An O atom (bonded to 3 In and 1 Zn; 2.82 Å from the defect) at interstitial H (charge -1; as H on metal; nearest metals In at 1.8 Å, In at 1.8 Å, In at 3.2 Å, In at 3.5 Å and In at 3.6 Å) in amorphous In-Zn oxide (In:Zn = 2:1) was studied in LAK on r2SCAN geometries (remark: such values missed their lab check; a learned potential made the glass; usually not the lowest form at this charge; includes a lasting rearrangement of the glass), where its NQCC C_Q for ¹⁷O equals -1.98 MHz.
An O atom (bonded to 2 In and 1 Ga; 2.59 Å from the defect) at an O vacancy (charge +2; the missing O was bonded to 1 In and 2 Ga; nearest metals Ga at 2.1 Å, Ga at 2.3 Å, In at 2.4 Å, Ga at 3.1 Å and Ga at 3.2 Å) in amorphous ternary oxide containing indium and gallium in a mole ratio of 1 to 5 was studied in r2SCAN (remark: such values missed their lab check; a learned potential made the glass; includes a lasting rearrangement of the glass), where its NQCC C_Q for ¹⁷O equals 4.69 MHz and its electric field gradient asymmetry parameter equals 0.62.
Within HSE06 on r2SCAN geometries, an O atom (bonded to 3 Ga at 1.86 to 1.92 Å) in amorphous ternary oxide containing gallium and zinc in a mole ratio of 1 to 1 (undefected host, quenched structure no. 6) (remark: such values missed their lab check; a learned potential made the glass) is found to have a NQCC C_Q for ¹⁷O of 5.75 MHz.
An O atom (bonded to 3 Ga at 1.85 to 1.98 Å) in amorphous ternary oxide containing gallium and zinc in a mole ratio of 5 to 1 (undefected host, quenched structure no. 4) was studied in HSE06 on r2SCAN geometries (remark: such values missed their lab check; a learned potential made the glass), where its NQCC C_Q for ¹⁷O equals 6.35 MHz.
An O atom (bonded to 3 Ga; 3.13 Å from the defect) at an O vacancy holding one H (charge -1; as H on metal; the missing O was bonded to 2 Ga and 1 Zn; nearest metals Ga at 1.3 Å, Ga at 1.7 Å, Zn at 2.1 Å, Ga at 3.0 Å and Ga at 3.5 Å) in amorphous In-Ga-Zn-O (In:Ga:Zn = 1:4:1) was studied in LAK on r2SCAN geometries (remark: such values missed their lab check; a learned potential made the glass; metals trap two of the electrons, and in HSE06 such forms are almost never as stable as charge +1), where its NQCC C_Q for ¹⁷O equals 5.03 MHz.
Within LAK on r2SCAN geometries, an O atom (bonded to 2 In and 1 Ga; 2.40 Å from the defect) at an O vacancy (charge +2; the missing O was bonded to 2 Ga; nearest metals Ga at 1.9 Å, Ga at 2.7 Å, Ga at 2.8 Å, In at 2.8 Å and Ga at 3.1 Å) in amorphous ternary oxide containing indium and gallium in a mole ratio of 1 to 2 (remark: such values missed their lab check; a learned potential made the glass) is found to have a NQCC C_Q for ¹⁷O of 4.73 MHz.
An O atom (bonded to 1 In and 3 Ga; 3.66 Å from the defect) at interstitial H (charge -1; as a hydroxyl; nearest metals Ga at 2.3 Å, In at 2.4 Å, In at 2.5 Å, In at 2.7 Å and In at 2.8 Å) in amorphous In-Ga oxide (In:Ga = 2:1) was studied in r2SCAN (remark: such values missed their lab check; a learned potential made the glass; it may ionize in a larger cell; metals trap two of the electrons, and in HSE06 such forms are almost never as stable as charge +1), where its NQCC C_Q for ¹⁷O equals -1.61 MHz and its electric field gradient asymmetry parameter equals 0.46.
Within r2SCAN, an O atom (bonded to 3 Ga at 1.85 to 2.00 Å) in amorphous In-Ga-Zn oxide (In:Ga:Zn = 2:3:1) (defect-free, quenched sample 4) (remark: such values missed their lab check; a learned potential made the glass) is found to have a NQCC C_Q for ¹⁷O of 5.87 MHz and an electric field gradient asymmetry parameter of 0.21.
Within HSE06 on r2SCAN geometries, an O atom (bonded to 2 Ga and 2 Zn; 2.92 Å from the defect) at interstitial H (charge -1; as a hydroxyl; nearest metals Ga at 2.4 Å, Ga at 2.6 Å, Zn at 2.6 Å, Zn at 2.8 Å and Zn at 3.0 Å) in amorphous ternary oxide containing gallium and zinc in a mole ratio of 1 to 2 (remark: such values missed their lab check; a learned potential made the glass; metals trap two of the electrons, and in HSE06 such forms are almost never as stable as charge +1) is found to have a NQCC C_Q for ¹⁷O of 3.44 MHz.
An O atom (bonded to 3 Ga; 3.53 Å from the defect) at an O vacancy holding one H (charge +1; as H on metal; the missing O was bonded to 3 Ga; nearest metals Ga at 1.6 Å, Ga at 2.2 Å, Ga at 2.7 Å, Zn at 3.2 Å and Ga at 3.5 Å) in amorphous Ga-Zn oxide (Ga:Zn = 2:1) was studied in r2SCAN (remark: such values missed their lab check; a learned potential made the glass), where its NQCC C_Q for ¹⁷O equals 3.99 MHz and its electric field gradient asymmetry parameter equals 0.68.